DFT results

Formula, Space group, Case, Method, Remark, Result
TiTe5, Cmcm, -, vdW-DF3-opt2, -, enthalpy of formation -0.3 eV atom⁻¹
alacranite (As8S9), -, Sn-for-As substitution (Sn_As), "r2SCAN+rVV10, against HSE06's band edges", -, "donor depth below Ec 1.86 eV; acceptor ionization energy ΔEA from the valence band edge 1.23 eV; deepest defect energy level (above the VBM or below the CBM, whichever is closer) 1.16 eV"
Pr17Dy6SbO36, P1, -, GW (G₀W₀@r2SCAN), 4f levels left out, calculated band gap Eg 5.0 eV
NiBi2, C2/m, -, r2SCAN+rVV10, -, incompressibility 53 GPa
Mn3FeAl4(1 0 3) surface, P4/mmm, -, DFT-r2SCAN, -, E_vac − EF 4.5 eV
Ga2SnBr6, R3, -, DFT-HSE06, -, calculated band gap Eg 3.2 eV
Ca10AlTi8NbSi10O50, P-1, neutral O vacancy, r2SCAN+U, -, net moment change per monovacancy (ΔM_vac) 2 μB
Bi3ScTa12O36, Cm, -, r2SCANh, -, calculated band gap Eg 4.3 eV